1. freestanding (010)-oriented HfO2 thin film 2 cation layers thick, cut from the ferroelectric orthorhombic Pca2_1 phase, top and bottom surfaces each with 2 adsorbed H2O per 26 Å² cell, polar direction c: one-shot HSE06 on r2SCAN+rVV10 orbitals and geometries (remark: not checked against measurements; sensitive to the arrangement of H; the k-mesh can miss a band edge) electron affinity (from the bulk band edge, mean of both faces) 1.52 eV
2. dissociative electron attachment to gas-phase MoF5(NH2) forming NH2⁻ and MoF5: PBE0-D3(BJ)//ωB97X-D3(BJ) (remark: not checked against measurements) thermochemical threshold energy at 0 K 1.57 eV
3. adsorbed SiCl3N(CH3)2 on Si-terminated NiSi2(111): detailed balance with unit sticking on optB88-vdW//rev-vdW-DF2 (remark: the same calculation in rev-vdW-DF2 missed its lab check on binding energies) log10 of the desorption rate constant in s⁻¹ (200 °C) 10.2, log10 of the desorption rate constant in s⁻¹ (300 °C) 11.4, log10 of the desorption rate constant in s⁻¹ (400 °C) 12.2
4. amorphous SiO2 with 4.1 OH per nm², bis(tert-butylimido)bis(dimethylamido)molybdenum adsorbed on a full inhibitor layer of butylphosphonic acid (bound by BuPO3H2 + OH* → PC4H10O3* + H2O; 3.4 per nm²), 1.45 nm² cell: rev-vdW-DF2//r2SCAN+rVV10 (remark: not checked against measurements; one patch of a glass that a learned potential made; the slab has a lower form) molecular adsorption energy (negative if bound) -0.87 eV
5. borosilicate glass (BSG) with 4 B atoms per 15 Si atoms (Si30B8O72 cell), reaction Si-O + HF → Si-F + H-O of one molecule with one Si-O bond, at a typical Si–O–Si linkage of 126°, breaking bond 1.63 Å, target Si bonded to 4 O, leaving O to 2 Si: r2SCAN on r2SCAN+rVV10 geometries (remark: barely checked against measurements; the glass is a bond-switching model; probably about 0.2 eV too low, to judge by coupled cluster on molecules; the highest of 2 saddles) transition-state energy (relative to the free gas and the empty glass) 1.10 eV, activation barrier (from the molecule's lowest state beside the bond) 1.35 eV
6. regular Si-Si bond with added 2 H near the interface of SiO2 on Si(001) (model 2), Si side of interface 1, d = 1.9 Å: HSE06 (remark: one site in one model; not checked against measurements) binding energy (positive if bound) relative to 2 free H atoms (charge +2 before and after) 4.59 eV, binding energy (positive if bound) relative to 2 free H atoms (charge +1 before and after) 4.19 eV
7. the aqueous oxidation of the Ge-Ge bond of GeH(SiH3)2-GeH3 (a cluster model of SiGe) by peracetic acid, 3 further explicit waters, etchant at 1 mol/L, one-step oxidation: PBE0-D3(BJ)/SMD//B3LYP-D4 (remark: this method missed its lab check) Gibbs energy of the reactant complex relative to the separated reactants (25 °C) 19.7 kJ/mol, Gibbs energy of the transition state relative to the separated reactants (2 Ge-O bonds form, Ge-Ge breaks and O-O breaks, 25 °C) 135.2 kJ/mol, Gibbs energy of the product complex relative to the separated reactants (25 °C) -306.6 kJ/mol
8. addition reaction WO2Cl2 + SiH4 → WH(O)(SiH3O)Cl2 in the gas phase: ωB97X-D3(BJ) Si-H distance (broken bond, in the product) 4.31 Å, Si-H Mayer bond order (broken bond, in the product) 0.00, W-H distance (new bond in the product) 1.70 Å, W-H Mayer bond order (new bond in the product) 0.94, Si-O distance (new bond in the product) 1.67 Å, Si-O Mayer bond order (new bond in the product) 0.98
9. La-doped polar orthorhombic Hf0.5Zr0.5O2 (Pca2₁) with La on 6.25% of cation sites and charge-compensating vacancies on 1.56% of O sites, (001) film, -3% biaxial strain, Hf15Zr15La2O63 SQS cell, homogeneous polarization switching with polar and spacer layers interchanged: r2SCAN+rVV10 mean travel of the anions relative to the cations 0.595 Å, effective charge of an anion over its travel -2.06 e
10. amorphous-phase Zn2SiO4, reaction Zn-O + H2O → Zn-OH + H-O of one molecule with one Zn-O bond, site: one bond selected for low TS energy, length: 1.93 Å, attacked Zn neighbours: 4 O, leaving O neighbours: 1 Si + 2 Zn, angles to the bond at O: 107°, 117°: transition-state theory on r2SCAN+rVV10 (remark: not checked against measurements; a learned potential made the glass; other bonds change too; includes the molecule's move from another atom, where it may react more easily; rough, as the saddle's unstable mode wasn't resolved; the attacked bond doesn't fully break; no tunnelling or back reaction) log10 of the prefactor in s⁻¹ (including the zero-point term, 25 °C) 13.5, log10 of the prefactor in s⁻¹ (including the zero-point term, 400 °C) 13.1, log10 of the prefactor in s⁻¹ (including the zero-point term, 900 °C) 13.0
11. bare Mo(110), F atom (bonded to W, and to 2 Mo of the surface; one of 2 alike) of intact adsorbed WF6, coverage 0.89 per nm²: r2SCAN ΔSCF on r2SCAN+rVV10 geometries (remark: not checked against measurements; partly dissociated, with a bond stretched by over 18%; at best metastable, as a reacted form is lower) core-level F 1s binding-energy shift (relative to F bonded to W in gaseous WF6, after adding the adsorbate-free surface's work function) -4.59 eV, initial-state part of the F 1s shift (relative to F bonded to W in gaseous WF6, after adding the adsorbate-free surface's work function) -1.43 eV, final-state (screening) part of the F 1s shift (relative to F bonded to W in gaseous WF6, after adding the adsorbate-free surface's work function) -3.16 eV
12. gas-phase dissociative ionization e⁻ + SnF4(NCMe) → SnF3(NCMe)⁺ + F + 2 e⁻, NCMe: acetonitrile: ωB97M-V//ωB97X-D3(BJ) (remark: not checked against measurements) thermochemical threshold energy at 0 K 12.13 eV
13. ZrHfO4 (space group Pc), Fe substitutional on Hf, polar orthorhombic phase, Hf and Zr in alternate (001) planes, charge 0, spin 3, about C1 symmetry, nucleus: O with 1 Fe at 2.09 Å, 1 Hf at 2.31 Å and 1 Zr at 2.32 Å, 2.09 Å from the atom with the most spin: r2SCAN on HSE06 geometries (remark: a lower, rearranged state exists) quadrupole coupling eQVzz/h of ¹⁷O -11.6 MHz, net spin on the atom (in its Voronoi cell) 0.827 electrons
14. W at the (11-21)[1-100] symmetric tilt grain boundary in hcp Ru, one solute atom per 0.84 nm²: r²SCAN (remark: only its sign was checked against measurements; the host has moments that may be an artifact) Rice-Wang change in the work of separation per solute atom (negative if embrittling) (solute at its most stable site on either fracture surface) -0.11 eV, change in the work of separation per area (solute at its most stable site on either fracture surface) -0.02 J/m²
15. Ge diffusion within the Σ5 symmetric tilt grain boundary with (310) boundary plane and [001] tilt axis in fcc Au: RPBE (remark: the same calculation in r2SCAN missed its lab check; may depend on the cell's width) energy of the Ge interstitial or interstitialcy above the most stable state of Ge there 0.17 eV
16. organosilicate glass (SiCOH) with two methyl groups to three Si (modelled as Si27C18O45H54), reaction Si-CH3 + HF → Si-F + CH4 of one molecule with one Si-CH3 bond, at one 1.84 Å bond picked as typical, with the attacked Si bonded to 3 O and 1 C, and the leaving C to 3 H and 1 Si at angles of 110°, 111° and 111° to the bond, in the product: r2SCAN+rVV10 (remark: the glass is a bond-switching model) Bader charge of the attacked Si 3.27 e, Bader charge of the molecule's F -0.85 e
17. wurtzite GaN with 8.33% La on the cation sublattice, 0 GPa, one Ga44La4N48 quasirandom supercell, spatially uniform +P to −P switching through P6_3/mmc: r2SCAN+rVV10 (remark: not checked against measurements) switching barrier 435.3 meV per formula unit, energy of the reversed state relative to the start, with the dopants left in place 1.2 meV per formula unit, spontaneous polarization (half the charge switched along c) 126.5 μC/cm²
18. amorphous Al2O3 on amorphous InGaZnO4, O atom (bonded to 2 Ga at 1.88 to 1.98 Å and 1 Zn at 1.97 Å; 2.9 Å from the defect's centre; 2.6 Å into the amorphous InGaZnO4 from the interface) at a Ga vacancy with added 2 H (charge -1; 2.0 Å into the amorphous InGaZnO4 from the interface) in a stack: PBEsol ΔSCF on HSE06 geometries (remark: atoms' shifts narrowly missed their lab check; one small model of the interface; includes a wider rearrangement of the stack; a lower structure may be missing) core-level O 1s binding-energy shift (relative to the same atom without the defect) -0.38 eV, initial-state part of the O 1s shift (relative to the same atom without the defect) -0.46 eV, final-state (screening) part of the O 1s shift (relative to the same atom without the defect) 0.08 eV
19. low-density amorphous InGaZnO4 (5.24 g/cm³), O atom (bonded to 1 Ga and 2 Zn; to 1 In, 1 Ga and 2 Zn without the defect; 2.40 Å from the defect) at an O vacancy (charge +2; the missing O was bonded to 2 Ga and 1 Zn; nearest metals Ga at 2.2 Å, Zn at 2.3 Å, Ga at 2.6 Å, Zn at 3.0 Å and Ga at 3.3 Å): LAK on r2SCAN geometries (remark: such values missed their lab check; a learned potential made the glass; the structure isn't a minimum in HSE06; includes a lasting rearrangement of the glass) quadrupole coupling C_Q of ¹⁷O 5.18 MHz
20. heavily doped InGaZnO4 (R3m) in which 3.1×10²¹ aluminum atoms per cm³ replace 25% of the zinc atoms, host crystal with unmixed Ga and Zn layers at its undoped r2SCAN lattice constants, regularly spaced neutral dopants, without spin-orbit effects: TASK on r2SCAN geometries (remark: the same calculation in HSE06 missed its lab check) optical effective mass along c (undoped host with as many electrons in rigid bands) 1.07 m_e, optical effective mass perpendicular to c (undoped host with as many electrons in rigid bands) 0.549 m_e
21. Ti2N (space group P42/mnm), Li migration by the interstitial mechanism: optB86b-vdW on r2SCAN geometries (remark: not checked against measurements; too small to resolve in some methods) migration barrier (along [001]) 0.02 eV, migration barrier (in all three dimensions) 1.17 eV
22. free-standing WSi2N4 monolayer with W at the Si site: dielectric-dependent range-separated hybrid r2SCAN most stable charge with Fermi level in mid gap 0.00 e, highest stable charge 1 e, lowest stable charge -1 e
23. hole-induced peroxide defect (self-trapped holes, net charge +2) in amorphous In-Ga-Zn oxide of atomic ratio In:Ga:Zn = 3:1:1, on atoms within a few Å of an O site at the top of the valence band, originally bonded to Zn at 1.98 Å, Ga at 2.01 Å, In at 2.14 Å, In at 2.27 Å: r²SCAN (remark: a learned potential made the glass; not checked against measurements, and a related check on crystals missed; a single hole may be bound too weakly; one site in one model; the holes would rather be in the valence band) effective correlation energy U -0.08 eV
24. one Mg-for-Si substitution 4.5 Å deep in CoSi2(111) with Si termination: rev-vdW-DF2 (remark: this method missed its lab check on pure metals; the thin clean slab is slightly more stable with its upper planes slid) substitution energy (Mg taken from solid Mg, Si returned to solid Si) 1.17 eV, segregation energy (from the like site 6.1 Å deep, negative if this site is favored) 0.01 eV
25. bare Co(0001), C atom (in C10H9Ru; bonded to 2 C and Ru, and to 3 Co of the surface) of reacted RuCp2 (split into C10H9Ru (on Co) and H (on Co)), coverage 1.19 per nm²: r2SCAN on r2SCAN+rVV10 geometries (remark: other products may be lower) Bader charge of C (ground state) -0.46 e, Bader charge of C (with the core hole, counting its charge) -1.15 e, adsorbate's gain of Bader electrons with the core hole (which overstates the charge transfer) 0.71
26. C (space group Fd-3m), relaxed [100] tensile loading at a fixed hydrostatic pressure of 8 GPa, with the pressurized crystal as the stress and strain reference: r²SCAN volume change (at 45% tensile strain) 54.1 %
27. amorphous oxide with a metal composition of In:Ga:Zn = 5:1:6, O atom (bonded to 2 In and 1 Zn; to 2 In and 2 Zn without the defect; 2.27 Å from the defect) at an O vacancy (charge 0; the missing O was bonded to 1 In, 1 Ga and 1 Zn; nearest metals Zn at 1.5 Å, Ga at 1.7 Å, In at 2.7 Å, Zn at 3.2 Å and Zn at 3.4 Å): HSE06 on r2SCAN geometries (remark: such values missed their lab check; a learned potential made the glass; it may ionize in a larger cell) quadrupole coupling C_Q of ¹⁷O 4.92 MHz
28. the reaction Ta(N(CH3)2)(NH)* → Ta(N(CH3)2)* + NH* on N-terminated ε-TaN(10-11): harmonic transition-state theory on rev-vdW-DF2 (remark: this method missed its lab check on barriers; the saddle has no imaginary mode on a rigid slab) log10 of the forward rate constant in s⁻¹ (200 °C) 5.2, log10 of the forward rate constant in s⁻¹ (300 °C) 6.7, log10 of the forward rate constant in s⁻¹ (400 °C) 7.7, log10 of the backward rate constant in s⁻¹ (300 °C, per site at unit coverages) 8.0
29. oxidative reaction of H2O2 with the Si–H bond of Si(GeH3)(OH)2–H (a molecular model of SiGe) in aqueous medium, 1 M etchant, +3 explicit H2O, multi-step oxidation: ωB97M-V/SMD//B3LYP-D4 (remark: this method missed its lab check) Gibbs energy of the reactant complex relative to the separated reactants (25 °C) 20.0 kJ/mol, Gibbs energy of the intermediate relative to the separated reactants (adduct, 25 °C) 78.4 kJ/mol, Gibbs energy of the second transition state relative to the separated reactants (H-O forms, Si-H breaks, O-O breaks and H transfer, 25 °C) 124.2 kJ/mol, Gibbs energy of the product complex relative to the separated reactants (25 °C) -436.6 kJ/mol
30. AlCl2(ads) → AlCl(ads) + Cl(ads) on Al-terminated θ-phase CuAl2(001): rev-vdW-DF2 (remark: this method missed its lab check) activation barrier from the adsorbed reactant 0.42 eV
31. amorphous oxide with a metal composition of In:Ga:Zn = 4:2:3, O atom (bonded to 2 In and 2 Zn; 3.57 Å from the defect) at an O vacancy holding two H (charge +2; as one H on metal and a hydroxyl; the missing O was bonded to 4 In; nearest metals In at 2.1 Å, In at 2.3 Å, In at 2.6 Å, In at 2.6 Å and In at 3.3 Å): r²SCAN (remark: not checked against measurements; a learned potential made the glass; without the cell's charged background, about 0.2 eV higher per unit of positive charge; with the core hole its sign may differ) initial-state O 1s binding-energy shift (relative to its element's mean in the defect-free film) -0.11 eV, initial-state O 1s binding-energy shift (relative to the same atom without the defect) 0.15 eV
32. the gas-phase dissociation [LiH]2 → LiH + LiH: B2GP-PLYP-D3(BJ)//ωB97X-D3(BJ) (remark: not checked against measurements) bond dissociation energy at 0 K 2.00 eV